Task: estimate the DFT-r2SCAN result for neodymium oxyselenide (P3̄m1, No. 164) (600 K).
Answer: percentage ratio of third-order to harmonic forces under classical thermal sampling 21, 4ph percentage of the scattering rate of heat-carrying modes 10 and Wigner coherence term as a percentage of total κL 3

Task: estimate the r²SCAN+rVV10 result for PtP₂S₆ (R3, No. 146) (300 K).
Answer: percentage ratio of third-order to harmonic forces under classical thermal sampling 15, 4ph percentage of the scattering rate of heat-carrying modes 5 and Wigner coherence term as a percentage of total κL 0.00

Task: estimate the r²SCAN+rVV10 result for germanium telluride (Pnma, No. 62) (300 K).
Answer: percentage ratio of third-order to harmonic forces under classical thermal sampling 20, 4ph percentage of the scattering rate of heat-carrying modes 19 and Wigner coherence term as a percentage of total κL 2

Task: estimate the r²SCAN+U result for farringtonite-type MgCo₂(PO₄)₂ (300 K).
Answer: percentage ratio of third-order to harmonic forces under classical thermal sampling 14, 4ph percentage of the scattering rate of heat-carrying modes 11 and Wigner coherence term as a percentage of total κL 7

Q: What does r²SCAN+U give for Nd2CoMnO6 (P21/c) (at 300 K)?
A: The percentage ratio of third-order to harmonic forces under classical thermal sampling is 15, the 4ph percentage of the scattering rate of heat-carrying modes is 4 and the Wigner coherence term as a percentage of total κL is 7.

Q: What does DFT-r2SCAN give for Ca₃ZnGe₅O₁₄ (P321, No. 150) (300 K)?
A: The percentage ratio of third-order to harmonic forces under classical thermal sampling is 15, the 4ph percentage of the scattering rate of heat-carrying modes is 14 and the Wigner coherence term as a percentage of total κL is 47.

Q: What does DFT-r2SCAN give for NdCrS₃ (Pnma, No. 62) (300 K)?
A: The percentage ratio of third-order to harmonic forces under classical thermal sampling is 15, the 4ph percentage of the scattering rate of heat-carrying modes is 5 and the Wigner coherence term as a percentage of total κL is 4.

Task: estimate the DFT-r2SCAN result for RaZnAsF (P4/nmm, No. 129) (300 K).
Answer: percentage ratio of third-order to harmonic forces under classical thermal sampling 23, 4ph percentage of the scattering rate of heat-carrying modes 8 and Wigner coherence term as a percentage of total κL 3

Task: estimate the DFT-r2SCAN result for iron monosilicide (Pm3̄m, No. 221) (600 K).
Answer: percentage ratio of third-order to harmonic forces under classical thermal sampling 19, 4ph percentage of the scattering rate of heat-carrying modes 15 and Wigner coherence term as a percentage of total κL 1

Task: estimate the DFT-r2SCAN result for KNaV₂O₆ (C2/c, No. 15) (300 K).
Answer: percentage ratio of third-order to harmonic forces under classical thermal sampling 16, 4ph percentage of the scattering rate of heat-carrying modes 24 and Wigner coherence term as a percentage of total κL 19

Q: What does r²SCAN+U give for CdV₂(P₂O₇)₂ (P1̄, No. 2) (300 K)?
A: The percentage ratio of third-order to harmonic forces under classical thermal sampling is 13, the 4ph percentage of the scattering rate of heat-carrying modes is 16 and the Wigner coherence term as a percentage of total κL is 23.

Task: estimate the DFT-r2SCAN result for BeGeN₂ (Pna2₁, No. 33) (600 K).
Answer: percentage ratio of third-order to harmonic forces under classical thermal sampling 16, 4ph percentage of the scattering rate of heat-carrying modes 3 and Wigner coherence term as a percentage of total κL 1